First-principles data

When tetragonal Ga4Co9La [I4/mcm] is calculated with r²SCAN, the smallest cobalt–cobalt separation d_min is 2.35 Å, the first-neighbor distance r(Co–Ga) is 2.43 Å and the first-neighbor distance r(La–Ga) is 3.28 Å.

We ran r2SCAN+rVV10 on cubic Sn3SrCl8 [Pm-3m] and found that its first-neighbor distance r(Sn–Cl) is 2.98 Å and its first-neighbor distance r(Sr–Cl) is 2.99 Å.